DFT results

orthorhombic silicon carbide in Cmc2₁ / DFT-PBEsol / direction-averaged hole mass m_h (harmonic mean) 0.742 m_e; vs experiment: SiC (4H, P63mc): hole mass 1 m_e (300 K)